Computed values

When the reaction H* + H* → H2(g) (recombinative desorption) at the two atoms of one dimer (Si-H and Si-H) on H-covered Si$_{0.75}$Ge$_{0.25}$(001), 2×1 reconstructed (surface cell area 2.41 nm²) is calculated with ωB97M-V//r²SCAN+rVV10 (remark: r2SCAN+rVV10 missed its lab check on barriers; one random arrangement of the alloy), the activation energy barrier (E$_a$) is 2.91 eV and the E$_a$,rev (from adsorbed products) is 0.64 eV.

We ran optB88-vdW//r²SCAN+rVV10 on the reaction C3H9OSi* + H* → C3H10OSi at a full inhibitor layer of hexamethyldisilazane (bound by SiMe3(NHSiMe3) + H* → SiC3H9* + SiC3H11N; 2.7 per nm²) on amorphous Al$_2$O$_3$ with 7.2 OH/nm² (1.11 nm² surface unit cell) (remark: r2SCAN+rVV10 missed its lab check on layers' densities and losses; one patch of a glass that a learned potential made; the slab has a lower form) and found that its kinetic barrier is 0.40 eV, its ΔE$_{rxn}$ to the adsorbed products is 0.22 eV, its reaction energy with products at infinite separation is 1.41 eV and its energy cost of desorbing the volatile by-product is 1.19 eV.

We ran rev-vdW-DF2//r²SCAN+rVV10 on the etch step (*Ge)GeF3 + HF(g) + H2O(g) → *GeH + GeF4(g) + H2O(g) (HF breaking the last Ge-Ge back bond, with H2O as the proton's relay; once the site has reacted with 2 HF) on Si$_{0.5}$Ge$_{0.5}$(100)-(2×1) surface, each dimer atom capped by one H (surface unit cell of 1.22 nm²) (remark: r2SCAN+rVV10 missed its lab check on barriers; one random arrangement of the alloy) and found that its reaction barrier with respect to the adsorbed reactant is 2.03 eV, its energy of the transition state relative to the isolated reactants is 1.12 eV and its reverse activation barrier relative to the adsorbed products is 0.73 eV.

We ran r²SCAN+rVV10 on the reaction Si4H10(g) → Si2H5* + Si2H5* (dissociative adsorption) at the two atoms of one dimer (bare Si and bare Si) on otherwise Cl-passivated Si(001)-2×1 surface (surface cell area 2.36 nm²) (remark: this method missed its lab check on barriers; a lower path may exist) and found that its activation energy with respect to the adsorbed reactant is 0.70 eV, its apparent activation energy (TS relative to the separated reactants) is -0.15 eV, its E$_a$,rev is 2.54 eV and its overall energy barrier (largest rise from any state to a later one) is 0.70 eV.

We ran optB88-vdW//r²SCAN+rVV10 on the reaction N-H* + RuCp2 → N-Ru(C5H5)* + CpH (RuCp2 = bis(cyclopentadienyl)ruthenium) on AlN(0001) with 0.75 ML NH$_2$ + 0.25 ML NH$_3$ on the surface Al atoms (1.00 nm² surface unit cell) (remark: r2SCAN+rVV10 missed its lab check on barriers; the polar slab has an unscreened field) and found that its energy barrier with respect to the adsorbed state is 3.47 eV and its apparent barrier (transition state vs. separated reactants) is 2.82 eV.

We ran r²SCAN+rVV10 on the reaction H2 → H* + H* (dissociative adsorption) on Mo(110), with half a layer of O in threefold hollows (2×1) (1.12 nm² cell) (remark: this method missed its lab check on barriers) and found that its activation energy with respect to the adsorbed reactant is 0.01 eV, its apparent activation energy (TS relative to the separated reactants) is -0.10 eV, its E$_a$,rev is 0.84 eV and its overall energy barrier (largest rise from any state to a later one) is 0.01 eV.

We ran rev-vdW-DF2//r²SCAN+rVV10 on the reaction O-Sn(iPr)(NMe2)2* + H2O → O-Sn(iPr)(NMe2)(OH)* + HNMe2 (co-reactant's ligand exchange; following O-H* + Sn(iPr)(NMe2)3 → O-Sn(iPr)(NMe2)2* + HNMe2; the grafted Sn is bonded to two O of the surface) on amorphous InGaZnO$_4$ with 6.9 OH/nm² (surface cell area 1.16 nm²) (remark: r2SCAN+rVV10 missed its lab check on barriers; one patch of a glass that a learned potential made) and found that its activation energy with respect to the adsorbed reactant is 0.68 eV, its apparent activation energy (TS relative to the separated reactants) is -0.13 eV and its E$_a$,rev (from adsorbed products) is 0.48 eV.

When the reaction Hf(NMe2)4 → C8H23HfN4* + H* (by C-H scission; Hf(NMe2)4 = tetrakis(dimethylamido)hafnium) on bare C54-phase TiSi$_2$(001) (1.57 nm² surface unit cell) is calculated with r²SCAN+rVV10 (remark: this method missed its lab check on barriers; the slab has a lower form), the energy barrier with respect to the adsorbed state is 1.02 eV and the apparent barrier (transition state vs. separated reactants) is -2.46 eV.

When the reaction N-H* + AlEt3 → N-AlEt2* + C2H6 (AlEt3 = triethylaluminium) on amorphous Si$_3$N$_4$ surface with 4.3 NH$_2$ nm⁻² and 4.3 NH nm⁻² (1.16 nm² surface unit cell) is calculated with r²SCAN+rVV10 (remark: this method missed its lab check on barriers; its edge-sharing tetrahedra may be unusually reactive; one patch of a glass that a learned potential made; the slab has a lower form), the energy barrier with respect to the adsorbed state is 0.95 eV and the apparent barrier (transition state vs. separated reactants) is -0.85 eV.

We ran RPBE//r²SCAN+rVV10 on the reaction HfCp(NMe2)3 → C11H22HfN3* + H* (by C-H scission; HfCp(NMe2)3 = (cyclopentadienyl)tris(dimethylamido)hafnium) on clean Ru(0001) surface (1.01 nm² surface unit cell) (remark: r2SCAN+rVV10 missed its lab check on barriers; crowded by its periodic images) and found that its energy barrier with respect to the adsorbed state is 0.48 eV and its apparent barrier (transition state vs. separated reactants) is 1.50 eV.

When the reaction O-H* + GeCl4 → O-GeCl3* + HCl on dried amorphous SiO2, with strained, exposed Si and 1.4 free OH per nm² (1.45 nm² cell) is calculated with optB88-vdW//r²SCAN+rVV10 (remark: r2SCAN+rVV10 missed its lab check on barriers; one patch of a glass that a learned potential made; the slab has a lower form), the energy barrier with respect to the adsorbed state is 1.16 eV and the apparent barrier (transition state vs. separated reactants) is 0.42 eV.

When the reaction Mo(CO)6 → Mo(CO)5* + CO* on bare cubic TaN(100), distorted (1.54 nm² cell) is calculated with RPBE//r²SCAN+rVV10 (remark: r2SCAN+rVV10 missed its lab check on barriers; a structure isn't fully relaxed; its electronic state is in doubt; the ideal slab's distortion is peculiar to this cell; the saddle may be that of another motion), the energy barrier with respect to the adsorbed state is 0.25 eV and the apparent barrier (transition state vs. separated reactants) is -0.03 eV.